First-principles data

According to vdW-DF3-opt1, Ni<sub>3</sub>Ta<sub>4</sub> in P6/mmm has a mean atomic volume of 14.4 Å^3/atom.